Formula  Symmetry  Case  Theory  Remark  Result  measured
Y8CSe3S4  R-3m  -  MS0  -  density of states within about 0.4 eV of the Fermi level 0.329 states/eV per atom  -
Nb2CuAl3 (10-10) surface  P6_3/mmc  8.8 Å thin film  r2SCAN  -  work function 4.2 eV  -
ScZr2Ni2 (100) surface  P4/mbm  3.6 Å thin film  LDA  -  work function 3.7 eV  -
ordered PbS0.2Se0.4Te0.4 (010) surface  C2/m  4.4 Å thin film  HSEsol  -  calculated band gap 1.9 eV  -
Ga2Al2NP3 (11-20) surface  R3m  5.5 Å thin film  HSE06  -  surface energy 0.7 J/m2  -
Mg4Au2In  R-3m  (10-11) surface, 7.9 Å film  HSE06  -  calculated band gap 0.0 eV  -
Sr2CaSnTe4  P2/m  Pb substituting for Sn, 1 in 4  PBEsol  -  substitution energy -0.3 eV  -
Sn3Ge5Si4  Pm  -  r2SCAN  -  density of states within about 0.4 eV of the Fermi level 0.048 states/eV per atom  -
Hf4IrCo3  R-3m  neutral Co antisite on the Ir site (Co_Ir), supercell of 32 atoms  r2SCAN  -  density of states within about 0.4 eV of the Fermi level 0.444 states/eV per atom; spin polarisation near the Fermi level 66.33 %; net spin moment of the cell 14.97 μB; largest spin moment on one atom 1.541 μB  -
lead monoselenide  P6_3/mmc  -  r2SCAN  -  lattice constant a 4.229 Å; lattice constant c 7.632 Å; density 8.039 g/cm³; mean distance to the nearest neighbour 3.099 Å; mean distance from Pb to its 6 nearest neighbours 3.099 Å  PbSe (Fm-3m): density 8.1 g/cm³ (300 K)
SrO2  Immm  (100) surface, 10.5 Å film  HSE06  -  ionization energy 4.1 eV  -
TiNi4Al5  P4/mmm  -  MEAM (force field)  doubtful: it relaxed to a cell whose proportions differ from the given one's by over 8%  lowest optical phonon at the zone centre (negative if imaginary) 100.2 cm⁻¹  -
SrBi2O4  C2/m  Ba at the Sr position (Ba_Sr), substituted fraction x = 1/4  r²SCAN+D3(BJ)  -  substitution energy 0.3 eV  -
ordered Mg0.2Cd0.2Hg0.6S (11-20) surface  R3m  6.2 Å thin film  HSEsol  -  ionization energy 6.3 eV  -
SrBe2PAs  I4mm  -  HSE06  -  calculated band gap 1.3 eV  -
BaSbSe2F  P2_1/c  -  rVV10  -  energy of formation -1.8 eV/atom  -
LaYTl2S4  P2/m  neutral Tl antisite on the La site (Tl_La), supercell of 32 atoms  HSE06  -  calculated widest gap near the Fermi level 1.062 eV; calculated gap between filled and empty levels 0.758 eV  -
Pt4Cu3Al3  P3m1  neutral Pt vacancy (next to 5 Al, 3 Cu and 3 Pt), 30-atom cell, from the pure elements  r2SCAN  -  defect formation energy 2.4 eV  -
Ru2NiCu  P4/mmm  Fe at the Cu position (Fe_Cu), substituted fraction x = 1/9  r2SCAN  doubtful: the cells may be in different spin or electronic states, so their differences needn't come from the stated change  net spin moment of the cell 9.056 μB  -
WCuAl (0001) surface  P3_112  6.4 Å thin film  HSE06  -  density of states within about 0.2 eV of the Fermi level 0.474 states/eV per atom  -
MgCoAs  Pnma  -  r2SCAN  -  density of states within about 0.4 eV of the Fermi level 0.571 states/eV per atom  -
Mg2Cu3Ge  R-3m  Si at the Ge position (Si_Ge), substituted fraction x = 1/4  vdW-DF-cx  -  density of states within about 0.4 eV of the Fermi level 0.256 states/eV per atom  -
ordered Sn0.8Ge0.2S0.8Se1.2  Cm  freestanding sheet, 1 layer thick  r²SCAN+D3(BJ)  -  ionization energy 6.4 eV  -
YFe4Ge2  -  film with its surfaces parallel to the (100) planes, ~7 Å thick  r2SCAN  -  net moment 1.2 μB/atom  -
Mo2VO6  P42/mnm  (001) surface, 12.5 Å film  r2SCAN  doubtful: the cell's symmetry or starting geometry may have kept it from a lower structure  work function 4.4 eV  -
BaUSi2O8  Cmcm  neutral vacancy on the O sublattice (V_O) (site 2 of 5), supercell of 24 atoms  r2SCAN  doubtful: differences from other cells or methods may come from unequal k-meshes, smearings or other settings  largest spin moment on one atom 1.582 μB  -
BaPtGa  P2_13  -  PBEsol  -  density of states within about 0.4 eV of the Fermi level 0.609 states/eV per atom  -
BaMgAuAg  R3m  -  r2SCAN  -  density of states within about 0.2 eV of the Fermi level 0.504 states/eV per atom; mean Fermi velocity 6.149 10⁵ m/s  -
Sr2Zr3O8  C2/m  (110) surface, 11.2 Å film  rigid-ion Morse (force field)  -  surface energy 1.4 J/m2  -
Na2In2SiS6  Cc  -  HSE06  -  lattice constant a 12.05 Å; lattice constant b 7.956 Å; lattice constant c 12.36 Å  -
K2SrSnBr6  R3  -  mBEEF  doubtful: it includes the strain energy of another functional's geometry  energy of formation -1.8 eV/atom  -
Sc5AuCu4 (110) surface  P4/mmm  9.2 Å thin film  r2SCAN  -  surface energy 1.3 J/m2  -